Computed values

- CaPtH₄ [Immm, no. 71]: TM (remark: doubtful: it includes the strain energy of another functional's geometry) formation energy per atom -0.5 eV/atom
- Ca₂HfPt₄Ga₃ [P-4m2, no. 115], neutral native hafnium interstitial (Hfᵢ), relative to the pure elements, supercell of 30 atoms: hybrid DFT (HSE06) (remark: doubtful: it includes the strain energy of another functional's geometry) formation energy 2.7 eV
- TiTa₂ [I4/mmm, no. 139], tin-for-tantalum substitution (Sn_Ta), sublattice concentration 1/18: OFR2 density of electronic states g(E) within roughly 0.4 eV on either side of the Fermi level 1.437 states/eV per atom
- Lu2Te3 [Fddd], neutral Lu vacancy (site 1 of 2), 40-atom cell, Te-rich: r2SCAN+D3(BJ) (remark: doubtful: it includes the strain energy of another functional's geometry) formation energy 2.5 eV
- InAlAsSb(11-20) surface [P3m1, no. 156], 10.8 Å thin film: hybrid DFT (HSE06) computed smallest direct gap 1.562 eV
- ScV2Ga4 [I4/mmm], (101) surface, 16.0 Å film: DFT (LDA) WF 4.9 eV
- SrGaSb(010) surface [Pnma, no. 62], 9.7 Å thin film: DFT (r2SCAN) IP 3.6 eV
- Hf₂Zr₅NbN₈ [P2/m, no. 10], neutral vacant nitrogen site (Va_N) (next to 2 Hf and 4 Zr), 32-atom supercell: hybrid DFT (HSE06) density of electronic states g(E) within roughly 0.4 eV on either side of the Fermi level 0.274 states/eV per atom
- Ta₂S [P4/nmm, no. 129]: r2SCAN+SOC (remark: doubtful: it includes the strain energy of another functional's geometry) formation energy per atom -0.7 eV/atom
- Mg3Y3AgZn2 [P-62m], (10-10) surface, 6.5 Å film: DFT (r2SCAN) WF 3.0 eV
- HfMoGa₆ [P4/mmm, no. 123]: DFT (r2SCAN) a-axis lattice constant 3.801 Å, unit-cell edge length c 8.732 Å
- PtPd3Sb [C2/m], neutral Sb vacancy, 30-atom cell: DFT (r2SCAN) density of electronic states g(E) within roughly 0.4 eV on either side of the Fermi level 0.732 states/eV per atom
- Rb2MnI6 [Fm-3m], (111) surface, 6.4 Å film: DFT (r2SCAN) net spin moment 0.3 μB per atom
- Sr₂CaPd₄Sb₃ [P-4m2, no. 115], neutral vacant palladium site (Va_Pd) (site 2 of 3), relative to the pure elements, supercell of 30 atoms: PET-OMat-S (machine-learned potential) formation energy 1.0 eV
- Mg2IrZn2 [C2/c], (001) surface, 6.6 Å film: DFT-PBEsol (remark: doubtful) density of electronic states g(E) within roughly 0.2 eV on either side of the Fermi level 0.359 states/eV per atom
- AuGaSe₂ [P4₂/m, no. 84], neutral vacant selenium site (Va_Se), relative to the pure elements, supercell of 32 atoms: MACE-MPA-0 (machine-learned potential) formation energy 1.7 eV